Simulation summary

a search for surface states (r²SCAN) gives Zn2SiO4-III (Pnma) (face: (2 1 0), atoms: as cut) a calculated Eg(surface) of 2.33 eV.